According to DFT-r2SCAN, tetragonal LaScGe (lanthanum scandium germanide) (space group I4/mmm) has a resistivity times mean free path along worst axis of 77.6 ×10⁻¹⁶ Ω m² and a spin polarisation of current of 55 %. At the DFT-r2SCAN level, orthorhombic intermetallic ScHf5Fe6 (space group Immm) shows a mean interband ε2 from 800 to 2500 nm of 14. According to r2SCAN+rVV10, monoclinic Cs3Pb2US6 (cesium lead uranium sulfide) (space group C2/m) has a formation energy of -1.35 eV per atom. According to DFT-r2SCAN, CsAsOF4 (space group P21/c) has a gap slope with pressure of 50.6 meV/GPa, a theoretical gap slope with log volume of -0.91 eV, a theoretical least direct gap slope with log volume of -1.34 eV and a hydrostatic bulk modulus of 18.0 GPa.